Calculated properties

| compound | space group | case | method | remark | result |
|---|---|---|---|---|---|
| W₃GeSi₅ | Cm, monoclinic | - | DFT (PBE) | doubtful | DOS within ~0.2 eV of E_F 0.099 states/eV per atom |
| In₂TeSe (110) surface | P4/mmm, tetragonal | 9.2 Å slab | DFT (PBE) | - | DOS within ~0.2 eV of E_F 0.433 states/eV per atom |
| Pd (001) surface | - | 5.9 Å slab | DFT (PBE) | - | DOS within ~0.2 eV of E_F 2.361 states/eV per atom |
| Bi₃Se₄ | R3̄m, rhombohedral | freestanding sheet, number of layers: 2 | PBE+D3(BJ) | - | DOS within ~0.2 eV of E_F 0.360 states/eV per atom |
| cubic TaC (110) surface | - | 9.4 Å slab | RPBE | - | DOS within ~0.2 eV of E_F 0.371 states/eV per atom |
| Zr₃NbC₄ | R3̄m, rhombohedral | - | r2SCAN meta-GGA | - | DOS within ~0.2 eV of E_F 0.248 states/eV per atom |
| HfSnSe₄ | C2/m, monoclinic | freestanding sheet, number of layers: 2 | PBE+D3(BJ) | - | DOS within ~0.2 eV of E_F 0.213 states/eV per atom |
| Th2CoN3 | Immm | (100) surface, 5.3 Å film | r2SCAN meta-GGA | - | DOS within ~0.2 eV of E_F 0.581 states/eV per atom |
| Ce2NiSi3 | P-6m2 | (11-20) surface, 8.1 Å film | r2SCAN meta-GGA | - | DOS within ~0.2 eV of E_F 1.177 states/eV per atom |
| Si₂CGe (112̄0) surface | R3m, rhombohedral | 7.0 Å slab | PBE+D3(BJ) | - | DOS within ~0.2 eV of E_F 0.206 states/eV per atom |
| MgMnGe | P4/nmm | (001) surface, 19.3 Å film | DFT (PBEsol) | - | DOS within ~0.2 eV of E_F 0.565 states/eV per atom; highest spin moment of any atom 2.077 μ_B |
| NbBiCl | P3m1, trigonal | freestanding sheet, number of layers: 2 | rev-vdW-DF2 | doubtful: the differences between the cells may be largely numerical noise or rounding | DOS within ~0.2 eV of E_F 0.567 states/eV per atom |
| NbW₄ (010) surface | Fmmm, orthorhombic | 9.0 Å slab | DFT (PBE) | - | DOS within ~0.2 eV of E_F 0.696 states/eV per atom |
| Au₂Al | - | slab model of the (001) surface, t ≈ 9 Å, outermost Au atoms replaced with Ga | DFT (PBE) | - | DOS within ~0.2 eV of E_F 0.333 states/eV per atom |
| Ta₂NbN₃ | P6̄2m, hexagonal | - | optB88-vdW | - | DOS within ~0.2 eV of E_F 0.128 states/eV per atom |
| hexagonal close-packed Ti (0001) surface | - | 18.6 Å slab | SCAN | - | DOS within ~0.2 eV of E_F 1.264 states/eV per atom |
| orthorhombic PtSi | Pnma | (001) surface, 12.0 Å film | RPBE | - | DOS within ~0.2 eV of E_F 0.292 states/eV per atom |
| Fe₄Ni (001) surface | I4/mmm, tetragonal | 7.1 Å slab | DFT (PBE) | doubtful | DOS within ~0.2 eV of E_F 1.288 states/eV per atom |
| LiPdGa₂ | Fm3̄m, cubic | - | DFT (PBE) | - | DOS within ~0.2 eV of E_F 0.260 states/eV per atom; average Fermi velocity 10.06 10⁵ m/s |
| 1T-TiSe₂ | P3̄m1, trigonal | freestanding sheet, number of layers: 4 | r²SCAN+D3(BJ) | - | DOS within ~0.2 eV of E_F 0.225 states/eV per atom |
| Ni₃Ga (111) surface | Pm3̄m, cubic | 6.1 Å slab | WC | - | DOS within ~0.2 eV of E_F 1.058 states/eV per atom; spin polarisation of the electronic states near the Fermi level -47.98 %; highest spin moment of any atom 0.345 μ_B |
| 1T-CrTe2 | P-3m1 | sheet, 2 layers | optB88-vdW | - | DOS within ~0.2 eV of E_F 0.582 states/eV per atom; spin polarisation of the electronic states near the Fermi level 46.72 %; highest spin moment of any atom 2.926 μ_B |
| Ni₃Sn₂Sb₂ (110) surface | C2/m, monoclinic | 11.4 Å slab | DFT (PBEsol) | - | DOS within ~0.2 eV of E_F 0.479 states/eV per atom |
| CoNiCu (010) surface | Imm2, orthorhombic | 3.6 Å slab | DFT (PBEsol) | - | DOS within ~0.2 eV of E_F 1.341 states/eV per atom; spin polarisation of the electronic states near the Fermi level -76.86 %; highest spin moment of any atom 1.849 μ_B |
| Ti₄S₄TeSe₃ | P3m1, trigonal | freestanding sheet, number of layers: 2 | r²SCAN+D3(BJ)-ATM+SOC | - | DOS within ~0.2 eV of E_F 0.226 states/eV per atom |
| Au | - | slab model of the (110) surface, t ≈ 13 Å, outermost Au atoms replaced with Pd | DFT-LDA | doubtful | DOS within ~0.2 eV of E_F 0.439 states/eV per atom |
| BaSi | - | (100) film, about 8 Å thick | DFT-LDA | - | DOS within ~0.2 eV of E_F 0.862 states/eV per atom |
| Ag₂Ni₃Sn₂ (010) surface | Cm, monoclinic | 4.0 Å slab | r2SCAN meta-GGA | - | DOS within ~0.2 eV of E_F 0.857 states/eV per atom |
| NaCl-type LuBi (001) surface | - | 6.2 Å slab | DFT (PBEsol) | doubtful | DOS within ~0.2 eV of E_F 0.105 states/eV per atom |
| orthorhombic Mo₂C (001) surface | - | 5.2 Å slab | DFT (PBEsol) | - | DOS within ~0.2 eV of E_F 0.696 states/eV per atom |
| WSi₂ | - | slab model of the (001) surface, thickness ≈ 8 Å | r2SCAN meta-GGA | - | DOS within ~0.2 eV of E_F 0.458 states/eV per atom |
| PbSnSb₂ (112̄0) surface | R3m, rhombohedral | 4.1 Å slab | DFT-LDA | doubtful | DOS within ~0.2 eV of E_F 0.642 states/eV per atom |